First-principles data

r2SCAN, from the optical spectrum run on bismuth tetroxide in P4₂/mnm finished: plasma energy of the free electrons = 3.63 eV
r2SCAN, from the optical spectrum run on ThMgNi₄ in F4̄3m finished: plasma energy of the free electrons = 1.97 eV
r2SCAN+rVV10, from the optical spectrum run on Sc2Ti5Ge2N10 in P-3m1 finished: plasma energy of the free electrons = 3.38 eV
r2SCAN, from the optical spectrum run on MgSn₆O₁₂ in R3̄ finished: plasma energy of the free electrons = 2.70 eV
r2SCAN, from the optical spectrum run on RbNaMgSb in P4/nmm finished: plasma energy of the free electrons = 2.35 eV
r2SCAN+rVV10, from the optical spectrum run on bismuth monotelluride in R3̄m finished: plasma energy of the free electrons = 10.47 eV
r2SCAN, from the optical spectrum run on MgPd4Al3 in I4/mmm finished: plasma energy of the free electrons = 7.76 eV
r2SCAN, from the optical spectrum run on Ba₅C₂₄F₈ in P3 finished: plasma energy of the free electrons = 2.58 eV
r2SCAN, from the optical spectrum run on chromium tetraboride in Pnnm finished: plasma energy of the free electrons = 2.20 eV
r2SCAN, from the optical spectrum run on Ta₂Zn₃Al₁₄Ge in I4/mmm finished: plasma energy of the free electrons = 5.14 eV
r2SCAN, from the optical spectrum run on LiMg₄Cd₂Ga in I4/mcm finished: plasma energy of the free electrons = 5.53 eV
r2SCAN+rVV10, from the optical spectrum run on La₄Mg₂P₃S₂ in P3̄m1 finished: plasma energy of the free electrons = 3.08 eV
r2SCAN, from the optical spectrum run on cubic perovskite strontium cobaltite finished: plasma energy of the free electrons = 4.52 eV
r2SCAN, from the optical spectrum run on Ca₁₁Bi₂O₁₁ in C2/m finished: plasma energy of the free electrons = 3.85 eV
r2SCAN, from the optical spectrum run on NbTeS4 in P21/c finished: plasma energy of the free electrons = 3.58 eV
r2SCAN+rVV10, from the optical spectrum run on Sr₃MgO in Pm3̄m finished: plasma energy of the free electrons = 3.08 eV
r2SCAN, from the optical spectrum run on Ac₄SbS₃ in I4/mmm finished: plasma energy of the free electrons = 4.81 eV
r2SCAN, from the optical spectrum run on Hf₃GeN in Cmcm finished: plasma energy of the free electrons = 3.45 eV
r2SCAN, from the optical spectrum run on KWN₂ in P4/nmm finished: plasma energy of the free electrons = 2.64 eV
r2SCAN, from the optical spectrum run on KSrBi₂O₆ in I4̄2m finished: plasma energy of the free electrons = 3.56 eV
r2SCAN, from the optical spectrum run on CaLa₄O₆ in C2/m finished: plasma energy of the free electrons = 2.38 eV
r2SCAN, from the optical spectrum run on Cu3Au-type Mg₃In finished: plasma energy of the free electrons = 7.81 eV
r2SCAN, from the optical spectrum run on MgHf₂N₃ in Cmmm finished: plasma energy of the free electrons = 5.46 eV
r2SCAN, from the optical spectrum run on Ti₄CN₃ in R3̄m finished: plasma energy of the free electrons = 6.32 eV